formula, space group, theory, result
LiTlCl4, P-42c, r2SCAN + SOC, spin-orbit-induced spin splitting in the valence band 0.00 meV; conduction-electron spin splitting 0.00 meV
LaOS, I4/mmm, r2SCAN + SOC, spin-orbit-induced spin splitting in the valence band 0.00 meV; spin-splitting parameter α of the valence band 0.00 eV Å; conduction-electron spin splitting 0.00 meV; SOC-induced spin-splitting parameter α (conduction band) 0.00 eV Å
Ba2InSbTe5, Cmc21, r2SCAN + SOC, spin-orbit-induced spin splitting in the valence band 58 meV; conduction-electron spin splitting 20 meV; SOC-induced spin-splitting parameter α (conduction band) 0.71 eV Å
Na2Pb3S4, C2/m, r2SCAN + SOC, spin-orbit-induced spin splitting in the valence band 0.00 meV; spin-splitting parameter α of the valence band 0.00 eV Å; conduction-electron spin splitting 0.00 meV; SOC-induced spin-splitting parameter α (conduction band) 0.00 eV Å